According to r²SCAN+U, CrLi5Mn2O8 (C2/m) has an electron m* (∥ b) of 2.2 m_e, an effective electron mass at 2° to the c direction of 3.8 m_e and an effective mass of conduction electrons along a direction inclined 2° to the reciprocal lattice vector a* of 20 m_e.
According to DFT-r2SCAN, Zr2BBi (P63/mmc) has a Fermi-level DOS including spin-orbit effects of 0.51 per eV per atom.
At the DFT-r2SCAN level, Sc3Co8Ge (R3m) shows a formation enthalpy of -0.21 eV atom⁻¹.
At the DFT-r2SCAN level, Ba2In3Al5 (P-4m2) shows a number of 5p electrons per barium atom in filled states of 5.9, a band center ε_5p − E_F of occupied Ba states of -13.96 eV, a number of 5s electrons per indium atom in filled states of 1.1, a band center ε_5s − E_F of occupied In states of -6.08 eV, a number of 5p electrons per indium atom in filled states of 2.4 and a band center ε_5p − E_F of occupied In states of -3.00 eV.
According to DFT-r2SCAN, Cu3O16P4Sr3 (P21/c) has a formation enthalpy of -2.43 eV atom⁻¹.
At the DFT-r2SCAN level, BaSr4Zn (P4/mmm) shows an interband part of Im ε(ω) at a photon energy of 0.5 eV of 41, an interband part of Im ε(ω) at a photon energy of 0.75 eV of 32, an interband part of Im ε(ω) at a photon energy of 1 eV of 23, an interband part of Im ε(ω) at a photon energy of 1.25 eV of 19, an interband part of Im ε(ω) at a photon energy of 1.5 eV of 14 and an interband part of Im ε(ω) at a photon energy of 2 eV of 7.4.
At the DFT-r2SCAN level, Ca5Ge6Ni6 (Im-3m) shows a D(E_F) of 0.36 per eV per atom.
According to r²SCAN+U, Nb2NiO6 (P42/mnm) has a linear pressure coefficient of E_g of 16.1 meV/GPa, a calculated volumetric deformation potential of the energy gap of -3.18 eV, a calculated slope of the minimum direct gap vs. ln(V/V_0) of -4.18 eV, a logarithmic volume derivative of the magnetic moment of 0.09 and a bulk modulus −V(∂P/∂V) of 197 GPa.